DFT results

KNb$_2$S$_4$ (Imm2) (wavelength: 1240, thickness: 10) was studied in r2SCAN meta-GGA, where its reflectance difference between polarizations at 1240 nm equals 16 points.